Computed values

* InAl2F9 (P-3c1): r²SCAN bulk modulus B 37 GPa
* ordered CdSe0.75S0.25 (Pmn21, no. 31): r²SCAN+rVV10 bulk modulus B 56 GPa
* Ta3Nb2B6 (Cmmm): r²SCAN bulk modulus B 295 GPa
* NiAs-type NiTe (P63/mmc, no. 194): r²SCAN+rVV10 bulk modulus B 112 GPa [experiment: bulk modulus 103 GPa]
* Zn9Ni2Y3 (Immm, no. 71): r²SCAN+rVV10 bulk modulus B 96 GPa
* Mg4SrGe2 (P42/mnm, no. 136): r²SCAN bulk modulus B 49 GPa
* ZrY3N4 (R-3m, no. 166): r²SCAN bulk modulus B 192 GPa
* Ni2Er5Sb (I4/mcm, no. 140), without spin polarization: r²SCAN bulk modulus B 71 GPa